{"compound": "Zn2SnO4 (P4122) with 12.5% of the Zn sites occupied by Ga (3.1×10²¹ cm⁻³)", "system": "periodic neutral impurity centers of point group 2, first coordination shell of 6 O, pristine r2SCAN lattice vectors, non-SOC calculation", "method": "HSE06 on r²SCAN geometries", "remark": "this method missed its lab check; another form is close in energy, and other methods may prefer it", "calculated electron-induced band gap change in the pristine host (jellium model, equal carrier density) [eV]": -0.291, "blue shift of the absorption edge of the undoped host at the same electron concentration in jellium [eV]": 1.766, "conductivity effective mass of the undoped host with an equal electron concentration in jellium [m_e]": 0.539, "unscreened plasma energy Ep of the undoped host with an equal conduction-electron density on a uniform positive background [eV]": 2.81}
{"compound": "Ga dangling bond (backed by three N) with Si in place of the Ga near the interface of HfO2 on GaN(0001)", "system": "0.7 Å from the HfO2/Ga-face GaN(0001) interface (interface 1), on the GaN side", "method": "HISS", "remark": "one site in one model; a hybrid's energy for a metal is a doubtful reference; not checked against measurements", "passivation reaction energy (negative if exothermic) exchanging atoms with Si and α-Ga (Fermi level at mid-gap of GaN) [eV]": -0.35}
{"compound": "diamond (C)", "system": "complex of a substitutional O impurity and a substitutional N impurity, charge state -1, Cs symmetry", "method": "HSE06 at r²SCAN's lattice", "mean O–C distance (defect O to 2 C neighbours) [Å]": 1.363, "mean N–C distance (defect N to 3 C neighbours) [Å]": 1.444}
{"compound": "bare W(110) slab", "system": "surface W atom (bonded to 10 W, and to N of the adsorbate; 0.2 Å above the adsorbate-free surface's top heavy atom; one of 3 alike) beside reacted Mo(NtBu)2(NMe2)2 (split into C10H24MoN3 (on W) and C2H6N (on W)), surface coverage 0.67 nm⁻²", "method": "r²SCAN on r²SCAN+rVV10 geometries", "remark": "other products may be lower", "ground-state QTAIM charge of W [e]": 0.41, "final-state partial charge on W from Bader analysis, including the charge of the core hole [e]": -0.18, "range of initial-state W 4f7/2 core-level shifts among like atoms (max − min) [eV]": 0.28}
{"compound": "diffusion of the Si self-interstitial along the coincidence interface of B20 CoSi(001) with N-terminated TiN(111)", "system": "matched at 6:15 surface cells, rotated by 0°, TiN strained by 1.5% and -2.4%", "method": "DFT (r2SCAN)", "remark": "this method missed its lab check; an idealized interface; the defect's lowest form includes an antisite, and might come apart; a path might leave an antisite behind; the host has moments that may be an artifact; not relaxed in its magnetic state; r2SCAN probably overstates its magnetism; the interface was relaxed in a higher electronic state", "migration barrier along [010] [eV]": 2.35, "lowest activation energy for migration along the boundary minus that in the bulk [eV]": 0.74, "migration barrier in the easiest direction minus the bulk's, plus the segregation energy [eV]": -5.24}
{"compound": "ordered In0.25Al0.75As", "space_group": "No. 215", "system": "Nb on the In site, ordered phase of the alloy", "method": "DD-RSH-CAM", "zero-phonon transition energy for electron capture by the q = +1 defect [eV]": 1.65, "E_rel (e⁻ capture at q = +1) [eV]": 0.16, "average phonon energy ⟨ħω⟩ for electron trapping at a defect of charge +1 [meV]": 33, "Huang–Rhys factor S (lower bound, electron capture, q = +1)": 4.7, "classical activation energy for non-radiative electron capture by a centre of charge +1 [eV]": 3.55, "peak emission energy Eem for electron capture at charge +1 (if radiative) [eV]": 1.49}
{"compound": "gallium vacancy near the interface of Si3N4 with the two polar faces of Al0.25Ga0.75N", "system": "0.7 Å into the Al0.25Ga0.75N from interface 1, the metal face, (0001), of Al0.25Ga0.75N against Si3N4, site bonded to 4 N", "method": "HISS", "remark": "one site in one model; the same calculation in HSE06 missed its lab check", "effective U for charge state -1 [eV]": 0.64, "effective U for charge state -2 [eV]": 0.53}
{"compound": "amorphous In-Ga-Zn-O (In:Ga:Zn = 3:2:1)", "system": "O atom (neighbours In at 2.01 Å (which has 5 O), In at 2.11 Å (5 O), In at 2.19 Å (5 O); 2.63 Å from the defect) at an O vacancy (charge +2; the missing O was bonded to 3 In and 1 Ga; nearest metals In at 2.3 Å, In at 2.4 Å, Ga at 2.4 Å, In at 2.5 Å and Ga at 3.7 Å), 1 eV broadening, energies calibrated against the measured ZnO peak", "method": "LAK with a full core hole on r²SCAN geometries", "remark": "not checked against measurements; a learned potential made the glass", "O K-edge XANES peak height (absolute cross section, peak 1 of 4) [Mb]": 0.31, "O K-edge absorption cross section at the 2nd of 4 peaks [Mb]": 0.89, "O K-edge absorption cross section at the 3rd of 4 peaks [Mb]": 0.66, "O K-edge NEXAFS peak height (absolute cross section, 4th of 4 peaks) [Mb]": 0.36}
{"compound": "otherwise hydrogen-terminated Si(111) surface", "system": "band of the Si-H stretch of SiH bonded to three Si (2 modes per cell) at the reacting site after the step B2H6(g) → BH3* + BH3(g) (at two neighbouring top atoms (bare Si and bare Si)), 1.2 nm² supercell", "method": "rev-vdW-DF2", "remark": "the product may have lower forms", "intensity-weighted average harmonic wavenumber [cm⁻¹]": 2098}
{"compound": "the reaction CoH(PF3)4* → CoH(PF3)3* + PF3* on Si-terminated CoSi2(111) precovered with 6.1 Co per nm²", "system": "1.49 nm² cell", "method": "harmonic transition-state theory on rev-vdW-DF2", "remark": "this method missed its lab check on clean surfaces' barriers; an adsorbed state may be short-lived; the program warned about an electronic state; no saddle, as the path falls straight to the products; may be too fast, as any rise to the separated fragments isn't counted; further bonds break past the saddle", "log10 of the forward rate constant in s⁻¹ at 200 °C": 10.6, "log10 of the forward rate constant in s⁻¹ at 300 °C": 10.5, "log10 of the forward rate constant in s⁻¹ at 400 °C": 10.5}
{"compound": "otherwise adsorbate-free Si(111)-2×2 with adatoms", "system": "reaction I* + H* → HI(g) (recombinative desorption) at an adatom and the nearest rest atom (Si-I and Ge-H), surface cell area 1.54 nm²", "method": "r²SCAN+rVV10", "change in the reaction energy on including ZPE, with the products fully separated [eV]": -0.10}
{"compound": "ordered Hf0.5Zr0.5O2", "space_group": "No. 7", "system": "complex of a H interstitial defect and Mg on the Hf site, net magnetization 1 μB (q = 0), 0 μB (q = -1), metastable geometry for q = -1", "method": "DFT (r2SCAN)", "remark": "one charge is never the lowest (negative U); such energies were too low in their lab check", "vertical transition energy for radiative electron capture, initial charge state 0 [eV]": 2.99}
{"compound": "SiH3SiH2* → SiH3* + SiH2* on Cl-precovered, Si-terminated Mo3Si(110) (4.4 Cl/nm²)", "system": "1.35 nm² surface supercell", "method": "rev-vdW-DF2", "remark": "not checked against measurements; the layer rearranges into a higher form than its reference, and a lower one may exist; an adsorbate has partly split; an adsorbed state may be short-lived", "energy change of the surface reaction, each species adsorbed on its own [eV]": -0.54}
{"compound": "surface reaction SiH4(ads) + Br(ads) → SiH3(ads) + HBr(ads) on Si-terminated HfSi(210) (lattice parameters b < c < a)", "method": "optB88-vdW//rev-vdW-DF2", "remark": "not checked against measurements", "energy change of the surface reaction, each species adsorbed on its own [eV]": 1.55}
{"compound": "ferroelectric orthorhombic HfO2", "system": "vacancy on the O sublattice, O site surrounded by 4 Hf atoms averaging 2.18 Å away, m_tot(q = +2) = 0 μB, m_tot(q = +1) = 1 μB, q = +1 not in its ground-state configuration", "method": "HSE06 + one-dimensional multiphonon theory", "remark": "from an extrapolated curve; other routes probably dominate; such values missed their lab check badly, and real capture can be far faster", "electron capture cross section by direct multiphonon emission at 300 K for the defect in charge state +2 [cm²]": 4.5e-15, "electron capture cross section by direct multiphonon emission at 150 K for the defect in charge state +2 [cm²]": 2.2e-15, "Cn (300 K, direct multiphonon capture, defect charge q = +2 before capture) [cm³/s]": 3.8e-08, "activation energy of the electron capture cross-section near 300 K, charge state +2 [eV]": 0.03}
{"compound": "(111)-oriented germanium in which every top surface atom carries one Cl atom", "system": "etch step F(g) → F (on the site's own Ge), with none of the surface's bonds parted (the first reaction of F• near the Ge-Ge back bond of (*Ge)3GeCl), 1.25 nm² supercell", "method": "r²SCAN+rVV10", "remark": "a state is metallic, and so sensitive to the k-mesh; the etchant has already bound at the start; the saddle may be that of another motion", "difference in outward supercell dipole between the transition state and the starting surface (TS minus surface) [e Å]": -0.09, "Hirshfeld partial charge on the reacting germanium in the transition state [e]": 0.17, "Hirshfeld partial charge on the reacting fluorine in the transition state [e]": -0.23}
{"compound": "amorphous Ga-Zn mixed oxide with a molar Ga-to-Zn ratio of 5:1", "system": "Ga atom (with a share of the trapped electrons; neighbours O at 1.83, 1.87 and 1.89 Å; nearest metal Ga at 2.32 Å; 4.73 Å from the defect) at an O vacancy holding one H (charge -1; as H on metal; the missing O was bonded to 3 Ga; nearest metals Ga at 1.8 Å, Ga at 1.8 Å, Ga at 2.5 Å, Ga at 3.4 Å and Ga at 3.7 Å)", "method": "r²SCAN ΔSCF", "remark": "not checked against measurements; a learned potential made the glass; metals trap two of the electrons; without the cell's charged background, about 0.2 eV higher per unit of positive charge", "ΔBE(Ga 2p) relative to the Ga mean in the defect-free film [eV]": -1.12}
{"compound": "m-ZrO2", "system": "Te on the O site, charge +1, spin 1/2, on the O site with 3 Zr at a mean 2.09 Å, about C1 symmetry, nucleus: O with 3 Zr at 2.05 to 2.31 Å, 2.64 Å from the atom with the most spin", "method": "r²SCAN on HSE06 geometries", "remark": "this charge is never the stable one", "electric quadrupole interaction constant eQV_zz/h of O-17 [MHz]": -0.53, "atomic spin population (Voronoi partitioning) [electrons]": 0.096}
{"compound": "Pb adatom on Al(100)", "method": "r²SCAN+rVV10", "remark": "this method missed its lab check on barriers", "lowest hopping diffusion barrier [eV]": 0.543}
{"compound": "bare Rh(111)", "system": "band of the bend of CH bonded to two C and Rh (the 5th highest in wavenumber of 6 such; 2 modes per cell) at the reacting site after the step RuCp2 → Ru(C5H5)* + C5H5*, 1.0 nm² cell", "method": "DFT-PBEsol", "remark": "not checked against measurements; the product may have lower forms", "IR intensity per cell with the field normal to the surface [km/mol]": 0.0}
{"compound": "the reaction cyclo[C(CH2)CHCHCHCH]* + O* → cyclo[C(CH)CHCHCHCH]* + OH* on Ir(100)", "method": "r²SCAN+rVV10//rev-vdW-DF2", "remark": "not checked against measurements", "energy change of the surface reaction, each species adsorbed on its own [eV]": 0.02}
{"compound": "bixbyite In2O3", "space_group": "No. 206", "system": "Tc on the In site, In site type: 6 × O at mean 2.19 Å, spin polarization 1 μB at q = +3 and 2 μB at q = +2", "method": "DFT (r2SCAN)", "remark": "such barriers missed their lab check, and real ones can be far lower", "Marcus barrier for electron capture in charge state +3 [eV]": 0.10}
{"compound": "amorphous In-Zn mixed oxide with a molar In-to-Zn ratio of 2:1", "system": "In atom (neighbours O at 2.05, 2.12, 2.14, 2.27 and 2.45 Å; H at 1.87 Å; nearest metal Zn at 3.25 Å; 1.87 Å from the defect) at an O vacancy holding two H (charge +2; as one H on metal and a hydroxyl; the missing O was bonded to 4 In; nearest metals In at 1.9 Å, In at 2.0 Å, In at 2.4 Å, In at 2.6 Å and In at 3.3 Å)", "method": "LAK on r²SCAN geometries", "remark": "such values missed their lab check, which had only other elements; a learned potential made the glass; includes a lasting rearrangement of the glass", "nuclear quadrupole interaction constant C_Q(¹¹⁵In) [MHz]": -219, "quadrupole asymmetry parameter η": 0.41}
{"compound": "As on Ga's site near the interface of Al2O3 on cation-terminated In0.5Ga0.5As(001)", "system": "0.6 Å into the In0.5Ga0.5As from interface 1, the upper cation-terminated (001) face of In0.5Ga0.5As against Al2O3, at a site bonded to 2 As + 2 O", "method": "hybrid DFT (HSE06)", "remark": "one site in one model; not converged with the cell's size; this method missed its lab check; includes rebonding", "total mass-weighted displacement, +2/0 [amu^½ Å]": 22.6}